First-principles data

AgLa₂Zn₂ [C2/m, monoclinic] by DFT-r2SCAN → formation energy -0.3 eV/atom
InLa₆Mg [P4/mmm, tetragonal] by DFT-r2SCAN → formation energy -0.1 eV/atom